Simulation summary

When a substitutional palladium impurity at the iridium site (Pd_Ir) in LiIrGa2 in I4/mmm (under +1.5% of biaxial strain in the (001) plane, 12.5% Pd) is calculated with rSCAN, the N(E) within ~0.4 eV of EF is 0.356 states/eV per atom.